We ran r2SCAN meta-GGA on BiGeTeO6 (P-31c) and found that its magnetization M is 0.00 μ_B/atom. When Ba3Ir(CN)3 (P63/m) (at 300 K) is calculated with r2SCAN meta-GGA, the lattice thermal conductivity along the c axis is 3.2 W/(m K).